a-SiO₂ with a surface OH coverage of 4.1 per nm², butyltrihydroxysilane adsorbed, 1.45 nm² slab cell, gas phase at 10 Pa / transition-state theory on ωB97M-V//r2SCAN+rVV10 (remark: not checked against measurements; one patch of a glass that a learned potential made; the slab has a lower form) / log10(equilibrium coverage) of the molecularly adsorbed species at 250 °C, as a fraction of sites and with reactions neglected -3.7
clean TiN(100) surface, tetrakis(dimethylamido)hafnium adsorbed on a full inhibitor layer of aniline (bound by aniline → C6H6N* + ½ H2; 4.5 per nm²), 1.78 nm² slab cell, gas phase at 10 Pa / transition-state theory on rev-vdW-DF2//r2SCAN+rVV10 (remark: not checked against measurements; its electronic state is in doubt; with estimated vibrations) / log10(equilibrium coverage) of the molecularly adsorbed species at 250 °C, as a fraction of sites and with reactions neglected -10.5
non-crystalline Si₃N₄ with 4.3 surface NH₂ and 4.3 surface NH per square nanometer, dichlorobis(cyclopentadienyl)hafnium adsorbed, 1.16 nm² slab cell, gas phase at 10 Pa / transition-state theory on ωB97M-V//r2SCAN+rVV10 (remark: not checked against measurements; one patch of a glass that a learned potential made; the reference surface relaxed to a lower form; the slab has a lower form) / log10(equilibrium coverage) of the molecularly adsorbed species at 250 °C, as a fraction of sites and with reactions neglected -4.3
bare Ru(0001), tricarbonyl(1,3-cyclohexadiene)ruthenium adsorbed on a full inhibitor layer of pyridine (bound by pyridine → pyridine*; 2.5 per nm²), less one molecule per cell,, 1.57 nm² cell, gas at 10 Pa / transition-state theory on r2SCAN+rVV10 (remark: not checked against measurements; with estimated vibrations) / log10(equilibrium coverage) of the molecularly adsorbed species at 250 °C, as a fraction of sites and with reactions neglected 0.0
bare amorphous Al2O3, HfCl4 adsorbed on a full inhibitor layer of (dimethylamino)trimethylsilane (bound by SiMe3(NMe2) → SiC4H12N* + CH3*; 0.9 per nm²), 1.11 nm² cell, gas at 10 Pa / transition-state theory on HSE06-D3(BJ)//r2SCAN+rVV10 (remark: not checked against measurements; one patch of a glass that a learned potential made; with estimated vibrations) / log10(equilibrium coverage) of the molecularly adsorbed species at 250 °C, as a fraction of sites and with reactions neglected 0.0
clean W(110) surface, dimethylbis(methylcyclopentadienyl)hafnium adsorbed on a full inhibitor layer of aniline (bound by aniline → C6H6N* + ½ H2; 2.0 per nm²), 1.48 nm² slab cell, gas phase at 10 Pa / transition-state theory on optB88-vdW//r2SCAN+rVV10 (remark: not checked against measurements; with estimated vibrations) / log10(equilibrium coverage) of the molecularly adsorbed species at 250 °C, as a fraction of sites and with reactions neglected -4.1
clean Mo(110) surface, dicarbonyl(methylcyclopentadienyl)(nitrosyl)molybdenum adsorbed on a full inhibitor layer of acetylacetone (enol) (bound by Hacac → C5H7O2* + ½ H2; 3.3 per nm²), less one molecule per cell,, 1.54 nm² slab cell, gas phase at 10 Pa / transition-state theory on r2SCAN+rVV10 (remark: not checked against measurements; with estimated vibrations) / log10(equilibrium coverage) of the molecularly adsorbed species at 250 °C, as a fraction of sites and with reactions neglected -7.5
hydroxylated (-111) surface of monoclinic ZrO₂, with 4.5 bridging OH groups per nm², MoCl5 adsorbed on a full inhibitor layer of butylphosphonic acid (bound by BuPO3H2 + OH* → PC4H10O3* + H2O; 4.5 per nm²), less one molecule per cell,, 1.33 nm² slab cell, gas phase at 10 Pa / transition-state theory on HSE06-D3(BJ)//r2SCAN+rVV10 (remark: not checked against measurements; the reference layer relaxed to a lower form; with estimated vibrations) / log10(equilibrium coverage) of the molecularly adsorbed species at 400 °C, as a fraction of sites and with reactions neglected -7.3
bare Cu(111), tetrakis(tert-butoxo)hafnium adsorbed on a full inhibitor layer of acetylacetone (enol) (bound by Hacac → C5H7O2* + ½ H2; 2.7 per nm²), 1.48 nm² cell, gas at 10 Pa / transition-state theory on optB88-vdW//r2SCAN+rVV10 (remark: not checked against measurements; the inhibitors move aside, over an unknown barrier; with estimated vibrations) / log10(equilibrium coverage) of the molecularly adsorbed species at 250 °C, as a fraction of sites and with reactions neglected -7.5
Si(100)-(2×1), with one H on each dimer atom, Ge2H6 adsorbed, 1.18 nm² cell, gas at 10 Pa / transition-state theory on rev-vdW-DF2//r2SCAN+rVV10 (remark: not checked against measurements) / log10(equilibrium coverage) of the molecularly adsorbed species at 250 °C, as a fraction of sites and with reactions neglected -9.3
amorphous TiO2 with 4.1 OH per nm², bis(ethylcyclopentadienyl)ruthenium adsorbed on a full inhibitor layer of aniline (bound by aniline + OH* → C6H6N* + H2O; 2.7 per nm²), less one molecule per cell,, 1.46 nm² cell, gas at 10 Pa / transition-state theory on HSE06-D3(BJ)//r2SCAN+rVV10 (remark: not checked against measurements; one patch of a glass that a learned potential made; with estimated vibrations) / log10(equilibrium coverage) of the molecularly adsorbed species at 250 °C, as a fraction of sites and with reactions neglected -2.9
a-HfO₂ with a surface OH coverage of 6.7 per nm², HfCl4 adsorbed on a full inhibitor layer of aniline (bound by aniline + OH* → C6H6N* + H2O; 4.2 per nm²), less one molecule per cell,, 1.19 nm² slab cell, gas phase at 10 Pa / transition-state theory on r2SCAN+rVV10 (remark: not checked against measurements; it binds more strongly between the inhibitors; one patch of a glass that a learned potential made; rates may be too high at low temperature; with estimated vibrations) / log10(equilibrium coverage) of the molecularly adsorbed species at 250 °C, as a fraction of sites and with reactions neglected -7.8